DFT results

MnPd$_{2}$Te (space group Fm$\bar{3}$m) / r²SCAN / cell volume per atom 17.4 Å^3/atom